PET-OMat-S (machine-learned potential) run on Ga2Sc6N in Fm-3m finished: formation energy = -0.77 eV/atom
GGA-PBEsol run on ZnCdMgO3 in P3m1 finished: elastic stiffness constant C33 = 220.9 GPa, elastic stiffness constant C44 = 19.60 GPa, Poisson's ratio from the Hill-averaged bulk and shear moduli = 0.391, longitudinal wave speed c_L in a polycrystal = 5.457 km/s, transverse sound velocity v_t of the polycrystalline aggregate = 2.311 km/s, Debye temperature Θ_D from the average sound velocity = 329.3 K
GGA-PBEsol run on CaO2 (calcium peroxide) in C2/c finished: lowest optical phonon frequency at Γ (imaginary shown as negative) = 167.1 cm-1, isotropic average of the lattice thermal conductivity tensor at 300 K = 12.25 W/m-K, lattice thermal conductivity (κ_xx + κ_yy + κ_zz)/3 at 300 K with one isotope per element = 12.43 W/m-K
TPSS run on ordered In2Se2.5S0.5 in Pm finished: calculated direct gap E_g,dir = 1.019 eV
SevenNet-l3i5 (machine-learned potential) run on Pd6GeSi2 in P-6 finished: bulk modulus B = 168 GPa
GGA-PBEsol run on MgZnS2 in P-4m2, -1% biaxial strain in the (001) plane finished: calculated direct gap E_g,dir = 2.564 eV
GGA-PBEsol run on Ni5Al3 in Cmmm, +2% biaxial strain in the (010) plane finished: lowest optical phonon frequency at Γ (imaginary shown as negative) = 116.1 cm-1
r²SCAN run on Cd3Te2Cl2 in I213 finished: formation energy = -0.83 eV/atom
AM05 run on Cu3AgRh2 in P4/mmm finished: net magnetic moment μ = 0.11 Bohr magnetons per atom
HSE06 run on AlGa5As4Sb2 in Pmm2 finished: lowest optical phonon frequency at Γ (imaginary shown as negative) = 51.16 cm-1
rSCAN run on Ga2Al3P3Se3 in Pmm2 finished: mixing enthalpy with respect to Pmm2 Ga5P3Se3 and Pmm2 Al5P3Se3 = -7.261 meV/atom
PET-OMat-S (machine-learned potential) run on NiPt3Mo2 in P-6m2 finished: atomic volume = 14.8 Å³/atom